B2Ir3Th in P6/mmm, hexagonal by r2SCAN -> Δa/a (%) per 1% ΔV/V 0.29, percent change in lattice parameter c per 1% change in volume 0.42
orthorhombic O3SnSr in Pnma, orthorhombic by r2SCAN -> Δa/a (%) per 1% ΔV/V 0.36, percent change in lattice parameter b per 1% change in volume 0.33, percent change in lattice parameter c per 1% change in volume 0.31
Ba3LaS4 in P2/c by r²SCAN+rVV10 -> Δa/a (%) per 1% ΔV/V 0.33, percent change in lattice parameter b per 1% change in volume 0.34, percent change in lattice parameter c per 1% change in volume 0.33
CrO4VZn in Imma, orthorhombic by r²SCAN+U (remark: In frozen waves, with the same functional and other k-points, the mode nearest to the one at 1098i cm⁻¹ lies at 881i, so that frequency is doubtful) -> Δa/a (%) per 1% ΔV/V 0.31, percent change in lattice parameter b per 1% change in volume 0.34, percent change in lattice parameter c per 1% change in volume 0.35